Within r2SCAN ΔSCF, As on Si's site next to Ga on Si's site in diamond cubic Si (Fd-3m) (charge 0, atom: Ga with 3 Si at 2.38 Å and 1 As at 2.49 Å, part of the defect) (remark: such values missed their lab check, which had only other elements; one k-point can split like atoms by about 0.3 eV) is found to have a Ga 2p core-level binding energy shift relative to substitutional Ga on the Si site in charge state -1 of 0.71 eV, a Ga 2p initial-state CLS vs. Ga_Si (q = -1) of 0.62 eV and a final-state screening term in ΔEB(Ga 2p) relative to Ga_Si(q = -1) of 0.09 eV. A surface O atom (bonded to H and Hf, and to Mg of the adsorbate; accepting an H bond from O; 0.2 Å above the adsorbate-free surface's top heavy atom) beside intact adsorbed MgCp2 on hydroxylated (-111) face of monoclinic-phase HfO2 bearing 2.3 terminal and 2.3 bridging OH groups per square nanometer (adsorbate coverage of 0.76 per nm²) was studied in r2SCAN ΔSCF on r2SCAN+rVV10 geometries (remark: its lab check passed, but had no case like this; partly dissociated, with a bond stretched by over 18%), where its O 1s core ionization energy (relative to the vacuum level of the surface with no adsorbate, calibrated using one experimental peak) equals 536.72 eV, its oxygen 1s core-electron binding energy shift (ΔCEBE) from the same level in the substrate equals 1.52 eV, its initial-state term of ΔEB(O 1s) relative to the substrate line equals 0.39 eV and its O 1s core-level shift from the substrate line (final-state part only) equals 1.13 eV. A C atom (bonded to 2 C and N) of intact adsorbed aniline on amorphous InGaZnO4 with 6.9 OH per nm² (coverage 0.86 per nm²) was studied in r2SCAN+rVV10 (remark: one small patch, and a learned potential made the glass; the surface is metastable, as it has a lower form), where its bond distance R(C–C) equals 1.39 Å, its d(C–N) equals 1.42 Å and its perpendicular height above the outermost heavy atom of the adsorbate-free substrate equals 0.9 Å. Within r2SCAN+rVV10, Hf(OEt)4 adsorbed on α-cristobalite SiO2(101) with 2.4 OSiMe3 and 2.4 OH per nm² (non-dissociative adsorption, θ = 0.61 nm⁻²) (remark: one of several forms of this termination) is found to have a Bader net charge on the adsorbed molecule or its fragments of 0.03 e and a vacuum level shift ΔE_vac due to adsorption of -0.34 eV. Within GGA-PBEsol, polar orthorhombic (Pca21) Hf0.5Zr0.5O2 with Y on 6.25% of the cation sites and F on 3.12% of the anion sites (zero stress, one Hf15Zr15Y2O62F2 special quasirandom structure (SQS)) (remark: not checked against measurements) is found to have an ε∞ (mean) of 5.19. a complex of an O vacancy and 2 substitutional Al (replacing 2 neighboring Hf) close to the amorphous HfO2/amorphous In2O3 interface (1.0 Å deep in a-HfO2, measured from interface 1) was studied in r²SCAN (remark: one site in one model; the same calculation in HSE06 missed its lab check), where its ε(+2/0) − E_VBM, a-In2O3 equals 0.40 eV. the gas-phase protolysis MoOCl4 + (CH3)2NNH2 → MoO(CH3N(CH3)NH)Cl3 + HCl was studied in ωB97X-D3(BJ), where its Δ‡S at 298 K and 1 bar (singlet PES, referenced to separated reactants) equals -195.7 J/(mol K) and its ZPE contribution to ΔH‡ relative to the separated reactants on the singlet surface equals -4.7 kJ/mol. Within scalar-relativistic CCSD(T), a pair of neutral Mg and Br atoms in vacuum (lowest-lying state found, measured from the free-atom dissociation limit) (remark: not checked against measurements; the basis may hold a barely bound electron too tightly) is found to have an interaction energy ΔE_int at 0.6 Å of 507.8 eV. Within BEEF-vdW on rev-vdW-DF2 geometries, an ordered monolayer of the amine C8H19N (R-NH2 → RNH2*, R = octyl) on clean copper (100) surface (packing density 4.51 molecules/nm², 2 per supercell) (remark: not checked against measurements) is found to have a substrate work function before coating of 4.73 eV. the reaction Ru(Me-amd)2(CO)2* + O* → Ru(Me-amd)(CO)2* + CH3NC(CH3)(O)NCH3* on Ru(10-11) (Me-amd: N,N'-dimethylacetamidinate) was studied in optB88-vdW//rev-vdW-DF2 (remark: the same calculation in rev-vdW-DF2 missed its lab check; the saddle is only one stage's, and another may be higher; DFT didn't follow the whole path), where its activation energy relative to the separately adsorbed reactants equals 1.80 eV. Within HSE06 on r2SCAN+rVV10 geometries, monoclinic (P21/c) Hf0.5Zr0.5O2 with Ga on 12.5% of the cation sites and Nb on 12.5% of the cation sites (stress-free, one quasi-random Hf12Zr12Ga4Nb4O64 cell) (remark: not checked against measurements) is found to have a highest occupied state relative to that of the ferroelectric Pca2_1 phase (anion alignment) of 0.00 eV and an E_CBM − E_CBM(polar Pca21 phase), aligned at the anions of -0.10 eV. Within r²SCAN, dual cation-doped m-Hf0.5Zr0.5O2 (P21/c) with Al on 6.25% and Si on 3.12% of cation sites and charge-compensating vacancies on 1.56% of O sites (zero stress, one Zr15Hf14Al2SiO63 special quasirandom structure (SQS)) is found to have a mean static dielectric constant at fixed strain of 18.2, a minimum principal static dielectric constant (clamped, constant strain) of 15.5, an ε2^S (static, ε1^S ≤ ε2^S ≤ ε3^S, principal values) of 18.6 and a largest principal static dielectric constant at fixed strain of 20.5.